| Compound | Space group | System | Theory | Result |
|---|---|---|---|---|
| Cd4PTe2Br | Pmm2 | - | PET-OMat-S+D3(BJ) (machine-learned potential) | V/N 32.2 Å3/atom |
| trigonal RuZrHfN3 | P-3m1 | constrained to the HfZrNbN3 lattice | LAK | density of electronic states g(E) within roughly 0.4 eV on either side of the Fermi level 0.227 states/eV per atom |